At the PBE level, a 2D form of Bi2SeTe2 (strained +2.4% along both in-plane axes) shows a lowest optical-branch frequency at the BZ center (negative for an imaginary mode) of 33.36 cm-1.

According to PET-OMat-S (machine-learned potential), AlCeCu3Ga [P2/m] (-1.2% equibiaxial strain in (010)) has an E(ε) − E(0) of 2.707 meV per atom and a direction-averaged in-plane stress σ_ip (positive for tension) of -2.268 GPa.

According to r2SCAN+D4, γ-InSe [R3m] (-3% strain applied along the [0001] axis) has an E(ε) − E(0) of 2.534 meV per atom and a σ (uniaxial, tension positive) of -0.925 GPa.

At the EAM (force field) level, Cu5Ta2Ti3 [P3m1] shows a cell volume per atom of 15.3 Å³ per atom.